Te₇O₁₂F₄ (P1, no. 1) / r2SCAN, of the electrons alone, at long wavelengths / optical anisotropy Δn 0.070 / index of refraction (n) 2.066
LaBe₂Ga₂ (I4/mmm, no. 139) / DFT (PBEsol) / formation enthalpy -0.4 eV/atom